rock salt PbSe(110) surface, slab thickness = 8.8 Å / r2SCAN+rVV10 / VBM depth below vacuum 4.8 eV
Cd6S5Te (P3m1) / r2SCAN+D3(BJ) / calculated largest energy gap near the Fermi level 0.250 eV / calculated HOMO-LUMO energy gap ΔE_HL 0.250 eV
In2Ga3N2As3 (Imm2), (100) surface, 5.8 Å film / DFT (LDA) / electron work function 4.8 eV
La3Mg (Pm-3m) / DFT-PBEsol / V/N 32 Å³ per atom
C3Si(11-20) surface (R3m), slab thickness = 5.7 Å / DFT-PBE / VBM depth below vacuum 5.1 eV
Au2Bi (Fd-3m), neutral Bi vacancy, 24-atom cell, Au-rich / PBE+D3 (remark: doubtful: it includes the strain energy of another functional's geometry) / formation energy 1.4 eV
Mg2WB6 (P6/mmm), Pb_Mg defect, sublattice concentration 1/8 / DFT-PBEsol / substitution energy E_sub 3.8 eV
ScInAlN3 (P3m1) / DFT-PBE / mean electronic dielectric constant ε_∞ 8.075